[DFT (r2SCAN)] orthorhombic AlNb6Ta (Cmmm, orthorhombic): density of states at the Fermi level with spin-orbit coupling = 1.08 per eV per atom, cohesive energy with SOC = 6.24 eV per atom
[r2SCAN+rVV10] monoclinic Y6Ge2SiTe3 (C2/m, monoclinic): Y 4d PDOS at EF (states/eV/Y atom) = 0.13, Ge 4s PDOS at EF (states/eV/Ge atom) = 0.00, Ge 4p PDOS at EF (states/eV/Ge atom) = 0.12, Si 3p PDOS at EF (states/eV/Si atom) = 0.11, Te 5s PDOS at EF (states/eV/Te atom) = 0.001, Te 5p PDOS at EF (states/eV/Te atom) = 0.054
[r2SCAN+rVV10] UZrS4 (C2/m): E_f = -1.7 eV per atom
[DFT (r2SCAN)] rhombohedral Pt5CaAs (R-3, rhombohedral): bare Drude plasma energy = 2.29 eV, −ε′/ε″ (633 nm) = 0.07, solar absorptance αs (opaque) = 39 %, daylight transmission at 10 nm thickness = 19 %, width of the energy range where the principal components of Re ε differ in sign = 0.00 eV, avg. Im ε_inter for λ from 800 to 2500 nm = 49
[r2SCAN+rVV10] monoclinic Cd[B(OH)4]2·2H2O (P2/c, monoclinic): principal component of the electric field gradient at the cadmium site = 4.76 ×10²¹ V/m², asymmetry parameter of the electric field gradient at Cd = 0.00, principal component of the electric field gradient at the boron site = 0.105 ×10²¹ V/m², asymmetry parameter of the electric field gradient at B = 0.54, absolute value of the nuclear quadrupole coupling constant of boron = 0.103 MHz, highest B NQR frequency = 0.054 MHz
[DFT (r2SCAN)] Ac2Au3Al4Sn (P-4m2): bare Drude plasma energy = 4.43 eV, lowest bare plasma energy over all polarisations = 2.84 eV, energy of the lowest plasmon mode = 12.84 eV, solar absorptance αs (opaque) = 42 %, daylight transmission at 10 nm thickness = 24 %, width of the energy range where the principal components of Re ε differ in sign = 0.00 eV
[DFT (r2SCAN)] high-pressure orthorhombic iron tetraphosphide: C11 = 372 GPa, C12 = 93.5 GPa, C13 = 32.4 GPa, C22 = 313 GPa, C23 = 16.0 GPa, C33 = 358 GPa
[r2SCAN shifted to the HSE06 gap] Ba3Sc2O5S (P4/mmm): ordinary refractive index at 589 nm = 2.12, refractive index nc at 589 nm = 2.16
[DFT (r2SCAN)] La2Fe25P12 (Pbam): principal component of the electric field gradient at the lanthanum site = -5.48 ×10²¹ V/m², asymmetry parameter of the electric field gradient at La = 0.51, absolute value of the nuclear quadrupole coupling constant of lanthanum = 27.3 MHz, highest La NQR frequency = 5.68 MHz
[hybrid DFT (HSE06)] monoclinic VSrSiO5 (C2/c, monoclinic): calculated Eg = 2.4 eV
[DFT (r2SCAN)] tetragonal InZnSc6 (P4/mmm, tetragonal): m(Zn) = -0.05 μ_B, m(In) = -0.06 μ_B
[DFT (r2SCAN)] monoclinic Na2OsO7 (P21, monoclinic): cohesive energy with SOC = 4.08 eV per atom
[DFT (r2SCAN)] tetragonal Pt9FeTa2 (P4/mmm, tetragonal): average Bader volume of Ta = 11.6 Å^3, average Bader volume of Fe = 10.3 Å^3, average Bader volume of Pt = 16.8 Å^3
[DFT (r2SCAN)] orthorhombic Zn2Ir2RuMgY3 (Amm2, orthorhombic): bandgap calculated with spin–orbit coupling (SOC) = 0.00 eV
[r2SCAN+U+rVV10] tetragonal VCs3Cl7 (P4/mbm, tetragonal): E_f = -1.9 eV per atom
[DFT (r2SCAN)] tetragonal Ru5Zr2GeB2 (P4/mbm, tetragonal): ε′(633 nm) = 14, ε2 at 633 nm = 21
[DFT (r2SCAN)] monoclinic CrRbP2O5S2 (C2, monoclinic): energy above the convex hull = 46 meV per atom, cohesive energy = 4.77 eV per atom, theoretical density = 2.71 g cm⁻³
[r2SCAN shifted to the HSE06 gap] monoclinic ZnAg2SiO4 (Pc, monoclinic): calculated onset–gap separation (E_onset − E_gap) = 0.37 eV, direct-transition absorption onset at α = 10 × 10⁴ cm⁻¹ = 4.78 eV, α at 589 nm (direct transitions only) = 0.00 per μm, ideal solar cell efficiency for a 0.5 μm thick absorber with direct absorption only = 10.2 %
[DFT (r2SCAN)] monoclinic NaGe6As6 (C2/m, monoclinic): principal component of the electric field gradient at the sodium site = -0.20 ×10²¹ V/m², asymmetry parameter of the electric field gradient at Na = 0.86, absolute value of the nuclear quadrupole coupling constant of sodium = 0.508 MHz, highest Na NQR frequency = 0.284 MHz
[r2SCAN + spin-orbit coupling] orthorhombic AcBO3 (Pnma, orthorhombic): hole-band spin splitting = 0.00 meV, valence-band linear Rashba/Dresselhaus spin-splitting coefficient = 0.00 eV Å, conduction-band spin splitting = 0.00 meV, conduction band spin splitting parameter αc = 0.00 eV Å
[DFT (r2SCAN)] Y4MnIn (C2/m): 5p-projected electron count per In site in the occupied bands = 2.7, centroid of the occupied In 5p PDOS (EF = 0) = -1.59 eV
[hybrid DFT (HSE06)] triclinic P2TeO7 (P-1, triclinic): calculated min. direct gap = 5.63 eV, bandgap calculated with spin–orbit coupling (SOC) = 5.37 eV, calculated direct band gap with SOC = 5.49 eV
[r2SCAN+rVV10] tetragonal YLa2Te4 (I-42d, tetragonal): perceptual lightness L* = 65, CIE a* = -5, color parameter b* = -3, C*ab = 6
[r2SCAN+rVV10 shifted to the HSE06 gap] monoclinic Bi2YTl3S6 (C2/m, monoclinic): calculated onset–gap separation (E_onset − E_gap) = 0.60 eV, direct-transition absorption onset at α = 10 × 10⁴ cm⁻¹ = 2.55 eV, α at 589 nm (direct transitions only) = 0.87 per μm, ideal solar cell efficiency for a 0.5 μm thick absorber with direct absorption only = 13.7 %